DFT results

Within LAK + Boltzmann transport with a constant mean free path, barium cadmium arsenide (Ba3Cd2As4) (space group C2/m, No. 12) (r2SCAN-relaxed structure, b < c < a) (remark: the same calculation in r2SCAN missed its lab check; without dispersion, so weakly bound layers or chains may lie too far apart; its Fermi surface is small, so slight doping could change this greatly; it has a gap, or nearly one, in some functional, so may be no metal; a component's sign depends on the scattering that is assumed; so anisotropic that a polycrystal's value can lie far from the mean) is found to have an ordinary weak-field Hall coefficient at 295 K (negative if electron-like) (averaged over directions) of 447 ×10⁻¹⁰ m³/C. Within r2SCAN with spin–orbit coupling + Boltzmann transport with a constant mean free path, molybdenum ruthenium boride (Mo2RuB2) (space group Pnnm, No. 58) (relaxed using the r2SCAN functional, c the shortest axis and b the longest) (remark: the same calculation in r2SCAN missed its lab check; the mean Hall coefficient's sign depends on the scattering that is assumed; so anisotropic that a polycrystal's value can lie far from the mean) is found to have an ordinary weak-field Hall coefficient at 295 K (negative if electron-like) (field along a) of -1.89 ×10⁻¹⁰ m³/C, an ordinary weak-field Hall coefficient at 295 K (negative if electron-like) (field along b) of 1.40 ×10⁻¹⁰ m³/C, an ordinary weak-field Hall coefficient at 295 K (negative if electron-like) (field along c) of 0.804 ×10⁻¹⁰ m³/C and an ordinary weak-field Hall coefficient at 295 K (negative if electron-like) (averaged over directions) of 0.105 ×10⁻¹⁰ m³/C. lutetium boride (LuB12) (space group Fm-3m, No. 225) (cell and coordinates from the r²SCAN meta-GGA) was studied in HSE06 + Boltzmann transport with a constant relaxation time (remark: the same calculation in r2SCAN missed its lab check on Hall coefficients for a constant mean free path), where its ordinary weak-field Hall coefficient at 295 K (negative if electron-like) equals -4.47 ×10⁻¹⁰ m³/C. Within r2SCAN + Boltzmann transport with a constant mean free path, PdTl2 (space group I4/mcm) (r2SCAN structure) (remark: this method missed its lab check; the mean Hall coefficient's sign depends on the scattering that is assumed; the bands' parts of the mean Hall coefficient nearly cancel, so unequal scattering could change even its sign) is found to have an ordinary weak-field Hall coefficient at 295 K (negative if electron-like) (field along a) of -1.20 ×10⁻¹⁰ m³/C, an ordinary weak-field Hall coefficient at 295 K (negative if electron-like) (field along c) of -1.64 ×10⁻¹⁰ m³/C and an ordinary weak-field Hall coefficient at 295 K (negative if electron-like) (averaged over directions) of -1.34 ×10⁻¹⁰ m³/C. CrB-type SrGe (space group Cmcm) (r2SCAN structure, axes c < a < b) was studied in LAK + Boltzmann transport with a constant mean free path (remark: the same calculation in r2SCAN missed its lab check; so anisotropic that a polycrystal's value can lie far from the mean), where its ordinary weak-field Hall coefficient at 295 K (negative if electron-like) (field along a) equals -23.7 ×10⁻¹⁰ m³/C, its ordinary weak-field Hall coefficient at 295 K (negative if electron-like) (field along b) equals 12.6 ×10⁻¹⁰ m³/C, its ordinary weak-field Hall coefficient at 295 K (negative if electron-like) (field along c) equals -21.9 ×10⁻¹⁰ m³/C and its ordinary weak-field Hall coefficient at 295 K (negative if electron-like) (averaged over directions) equals -11.0 ×10⁻¹⁰ m³/C. Within HSE06 + Boltzmann transport with a constant relaxation time, LaZn2 (space group Imma) (r2SCAN structure, axes a < c < b) (remark: the same calculation in r2SCAN missed its lab check on Hall coefficients for a constant mean free path) is found to have an ordinary weak-field Hall coefficient at 295 K (negative if electron-like) (field along a) of -1.08 ×10⁻¹⁰ m³/C, an ordinary weak-field Hall coefficient at 295 K (negative if electron-like) (field along b) of -5.31 ×10⁻¹⁰ m³/C, an ordinary weak-field Hall coefficient at 295 K (negative if electron-like) (field along c) of 2.57 ×10⁻¹⁰ m³/C and an ordinary weak-field Hall coefficient at 295 K (negative if electron-like) (averaged over directions) of -1.27 ×10⁻¹⁰ m³/C. lanthanum aluminum germanide (LaAlGe) (space group I41md, No. 109) (cell and coordinates from the r²SCAN meta-GGA) was studied in HSE06 + Boltzmann transport with a constant relaxation time (remark: the same calculation in r2SCAN missed its lab check on Hall coefficients for a constant mean free path; its Fermi surface is small, so slight doping could change this greatly; this method found a gap on its coarse mesh, which may be false), where its ordinary weak-field Hall coefficient at 295 K (negative if electron-like) (field along a) equals -80.0 ×10⁻¹⁰ m³/C, its ordinary weak-field Hall coefficient at 295 K (negative if electron-like) (field along c) equals 157 ×10⁻¹⁰ m³/C and its ordinary weak-field Hall coefficient at 295 K (negative if electron-like) (averaged over directions) equals -1.12 ×10⁻¹⁰ m³/C. potassium nickel arsenide (K2Ni12As7) (space group P-6, No. 174) (cell and coordinates from the r²SCAN meta-GGA) was studied in HSE06 + Boltzmann transport with a constant relaxation time (remark: the same calculation in r2SCAN missed its lab check on Hall coefficients for a constant mean free path; the mean Hall coefficient's sign depends on the scattering that is assumed; so anisotropic that a polycrystal's value can lie far from the mean), where its ordinary weak-field Hall coefficient at 295 K (negative if electron-like) (field along a) equals -2.68 ×10⁻¹⁰ m³/C, its ordinary weak-field Hall coefficient at 295 K (negative if electron-like) (field along c) equals 7.98 ×10⁻¹⁰ m³/C and its ordinary weak-field Hall coefficient at 295 K (negative if electron-like) (averaged over directions) equals 0.873 ×10⁻¹⁰ m³/C. Li2RhGa intermetallic (space group F-43m, No. 216) was studied in PBEsol + Boltzmann transport with electron-phonon scattering (remark: the same calculation in r2SCAN missed its lab check on Hall coefficients for a constant mean free path), where its ordinary weak-field Hall coefficient at 295 K (negative if electron-like) equals 0.330 ×10⁻¹⁰ m³/C and its phonon-limited Hall mobility at 295 K equals 4.3 cm²/(V s). scandium rhodium germanide (Sc4Rh7Ge6) (space group Im-3m, No. 229) (cell and coordinates from the r²SCAN meta-GGA) was studied in PBEsol + Boltzmann transport with a constant relaxation time (remark: the same calculation in r2SCAN missed its lab check on Hall coefficients for a constant mean free path), where its ordinary weak-field Hall coefficient at 295 K (negative if electron-like) equals 1.32 ×10⁻¹⁰ m³/C. LaNi2Sn2 (space group I4/mmm) (r2SCAN structure) was studied in PBEsol + Boltzmann transport with a constant relaxation time (remark: the same calculation in r2SCAN missed its lab check on Hall coefficients for a constant mean free path), where its ordinary weak-field Hall coefficient at 295 K (negative if electron-like) (field along a) equals 2.69 ×10⁻¹⁰ m³/C, its ordinary weak-field Hall coefficient at 295 K (negative if electron-like) (field along c) equals -0.939 ×10⁻¹⁰ m³/C and its ordinary weak-field Hall coefficient at 295 K (negative if electron-like) (averaged over directions) equals 1.48 ×10⁻¹⁰ m³/C. Heusler LiPd2Ge (cell and coordinates from the r²SCAN meta-GGA) was studied in PBEsol + Boltzmann transport with a constant relaxation time (remark: the same calculation in r2SCAN missed its lab check on Hall coefficients for a constant mean free path; the lattice has imaginary phonons at 295 K in one or more functionals), where its ordinary weak-field Hall coefficient at 295 K (negative if electron-like) equals 0.308 ×10⁻¹⁰ m³/C. Within r2SCAN with spin–orbit coupling + Boltzmann transport with a constant mean free path, SrHgSn intermetallic (space group P63mc, No. 186) (cell and coordinates from the r²SCAN meta-GGA) (remark: the same calculation in r2SCAN missed its lab check; its Fermi surface is small, so slight doping could change this greatly) is found to have an ordinary weak-field Hall coefficient at 295 K (negative if electron-like) (field along a) of -39.1 ×10⁻¹⁰ m³/C, an ordinary weak-field Hall coefficient at 295 K (negative if electron-like) (field along c) of -154 ×10⁻¹⁰ m³/C and an ordinary weak-field Hall coefficient at 295 K (negative if electron-like) (averaged over directions) of -77.4 ×10⁻¹⁰ m³/C. osmium germanide (OsGe2) (space group C2/m, No. 12) (r2SCAN-relaxed structure, b < c < a) was studied in LAK + Boltzmann transport with a constant relaxation time (remark: the same calculation in r2SCAN missed its lab check on Hall coefficients for a constant mean free path; its Fermi surface is small, so slight doping could change this greatly; it has a gap, or nearly one, in some functional, so may be no metal; a component's sign depends on the scattering that is assumed; so anisotropic that a polycrystal's value can lie far from the mean), where its ordinary weak-field Hall coefficient at 295 K (negative if electron-like) (averaged over directions) equals -66.2 ×10⁻¹⁰ m³/C. Within PBEsol + Boltzmann transport with a constant relaxation time, zirconium arsenide (Zr7As4) (space group C2/m, No. 12) (r2SCAN-relaxed structure, b < c < a) (remark: the same calculation in r2SCAN missed its lab check on Hall coefficients for a constant mean free path; a component's sign depends on the scattering that is assumed; so anisotropic that a polycrystal's value can lie far from the mean) is found to have an ordinary weak-field Hall coefficient at 295 K (negative if electron-like) (averaged over directions) of 3.09 ×10⁻¹⁰ m³/C. Within r2SCAN + Boltzmann transport with a constant relaxation time, titanium iridium silicide (TiIrSi) (space group Pnma, No. 62) (r2SCAN cell and atomic positions, with c > a > b) (remark: this method missed its lab check on Hall coefficients for a constant mean free path; a component's sign depends on the scattering that is assumed) is found to have an ordinary weak-field Hall coefficient at 295 K (negative if electron-like) (field along a) of -1.36 ×10⁻¹⁰ m³/C, an ordinary weak-field Hall coefficient at 295 K (negative if electron-like) (field along b) of -0.972 ×10⁻¹⁰ m³/C, an ordinary weak-field Hall coefficient at 295 K (negative if electron-like) (field along c) of -1.22 ×10⁻¹⁰ m³/C and an ordinary weak-field Hall coefficient at 295 K (negative if electron-like) (averaged over directions) of -1.19 ×10⁻¹⁰ m³/C. Within HSE06 + Boltzmann transport with a constant mean free path, lanthanum hafnium antimonide (La3HfSb5) (space group P63/mcm, No. 193) (cell and coordinates from the r²SCAN meta-GGA) (remark: the same calculation in r2SCAN missed its lab check; without dispersion, so weakly bound layers or chains may lie too far apart; may not be converged; so anisotropic that a polycrystal's value can lie far from the mean) is found to have an ordinary weak-field Hall coefficient at 295 K (negative if electron-like) (field along a) of 13.7 ×10⁻¹⁰ m³/C, an ordinary weak-field Hall coefficient at 295 K (negative if electron-like) (field along c) of 8.99 ×10⁻¹⁰ m³/C and an ordinary weak-field Hall coefficient at 295 K (negative if electron-like) (averaged over directions) of 12.1 ×10⁻¹⁰ m³/C. yttrium magnesium germanide (Y2MgGe2) (space group P4/mbm, No. 127) (cell and coordinates from the r²SCAN meta-GGA) was studied in LAK + Boltzmann transport with a constant relaxation time (remark: the same calculation in r2SCAN missed its lab check on Hall coefficients for a constant mean free path), where its ordinary weak-field Hall coefficient at 295 K (negative if electron-like) (field along a) equals -1.16 ×10⁻¹⁰ m³/C, its ordinary weak-field Hall coefficient at 295 K (negative if electron-like) (field along c) equals 20.1 ×10⁻¹⁰ m³/C and its ordinary weak-field Hall coefficient at 295 K (negative if electron-like) (averaged over directions) equals 5.91 ×10⁻¹⁰ m³/C. Within r2SCAN with spin–orbit coupling + Boltzmann transport with a constant relaxation time, IrIn2 intermetallic (space group Fddd, No. 70) (crystal structure from r²SCAN, cell edges a, b, c in order of increasing length) (remark: the same calculation in r2SCAN missed its lab check on Hall coefficients for a constant mean free path) is found to have an ordinary weak-field Hall coefficient at 295 K (negative if electron-like) (field along a) of 0.772 ×10⁻¹⁰ m³/C, an ordinary weak-field Hall coefficient at 295 K (negative if electron-like) (field along b) of 5.11 ×10⁻¹⁰ m³/C, an ordinary weak-field Hall coefficient at 295 K (negative if electron-like) (field along c) of 1.48 ×10⁻¹⁰ m³/C and an ordinary weak-field Hall coefficient at 295 K (negative if electron-like) (averaged over directions) of 2.46 ×10⁻¹⁰ m³/C. Within LAK + Boltzmann transport with a constant relaxation time, Pd5In3 intermetallic (space group Pbam, No. 55) (relaxed using the r2SCAN functional, c the shortest axis and b the longest) (remark: the same calculation in r2SCAN missed its lab check on Hall coefficients for a constant mean free path; the mean Hall coefficient's sign depends on the scattering that is assumed) is found to have an ordinary weak-field Hall coefficient at 295 K (negative if electron-like) (field along a) of 0.131 ×10⁻¹⁰ m³/C, an ordinary weak-field Hall coefficient at 295 K (negative if electron-like) (field along b) of -1.08 ×10⁻¹⁰ m³/C, an ordinary weak-field Hall coefficient at 295 K (negative if electron-like) (field along c) of 0.791 ×10⁻¹⁰ m³/C and an ordinary weak-field Hall coefficient at 295 K (negative if electron-like) (averaged over directions) of -0.052 ×10⁻¹⁰ m³/C. yttrium rhenium boride (YReB4) (space group Pbam, No. 55) (relaxed using the r2SCAN functional, c the shortest axis and b the longest) was studied in HSE06 + Boltzmann transport with a constant mean free path (remark: the same calculation in r2SCAN missed its lab check; the mean Hall coefficient's sign depends on the scattering that is assumed), where its ordinary weak-field Hall coefficient at 295 K (negative if electron-like) (field along a) equals -9.08 ×10⁻¹⁰ m³/C, its ordinary weak-field Hall coefficient at 295 K (negative if electron-like) (field along b) equals -0.754 ×10⁻¹⁰ m³/C, its ordinary weak-field Hall coefficient at 295 K (negative if electron-like) (field along c) equals -12.1 ×10⁻¹⁰ m³/C and its ordinary weak-field Hall coefficient at 295 K (negative if electron-like) (averaged over directions) equals -7.30 ×10⁻¹⁰ m³/C. Hf2Ni (space group I4/mcm) (r2SCAN structure) was studied in LAK + Boltzmann transport with a constant relaxation time (remark: the same calculation in r2SCAN missed its lab check on Hall coefficients for a constant mean free path; a component's sign depends on the scattering that is assumed), where its ordinary weak-field Hall coefficient at 295 K (negative if electron-like) (field along a) equals 5.72 ×10⁻¹⁰ m³/C, its ordinary weak-field Hall coefficient at 295 K (negative if electron-like) (field along c) equals 4.48 ×10⁻¹⁰ m³/C and its ordinary weak-field Hall coefficient at 295 K (negative if electron-like) (averaged over directions) equals 5.31 ×10⁻¹⁰ m³/C. Within PBEsol + Boltzmann transport with a constant mean free path, palladium telluride (Pd3Te2) (space group Cmcm, No. 63) (r2SCAN-relaxed structure, a < c < b) (remark: the same calculation in r2SCAN missed its lab check; a component's sign depends on the scattering that is assumed; so anisotropic that a polycrystal's value can lie far from the mean) is found to have an ordinary weak-field Hall coefficient at 295 K (negative if electron-like) (field along a) of 2.65 ×10⁻¹⁰ m³/C, an ordinary weak-field Hall coefficient at 295 K (negative if electron-like) (field along b) of 0.569 ×10⁻¹⁰ m³/C, an ordinary weak-field Hall coefficient at 295 K (negative if electron-like) (field along c) of 1.35 ×10⁻¹⁰ m³/C and an ordinary weak-field Hall coefficient at 295 K (negative if electron-like) (averaged over directions) of 1.52 ×10⁻¹⁰ m³/C. Mg3Hg (space group R32) (r2SCAN structure) was studied in PBEsol + Boltzmann transport with a constant relaxation time (remark: the same calculation in r2SCAN missed its lab check on Hall coefficients for a constant mean free path; the mean Hall coefficient's sign depends on the scattering that is assumed), where its ordinary weak-field Hall coefficient at 295 K (negative if electron-like) (field along a) equals 0.062 ×10⁻¹⁰ m³/C, its ordinary weak-field Hall coefficient at 295 K (negative if electron-like) (field along c) equals 2.14 ×10⁻¹⁰ m³/C and its ordinary weak-field Hall coefficient at 295 K (negative if electron-like) (averaged over directions) equals 0.756 ×10⁻¹⁰ m³/C.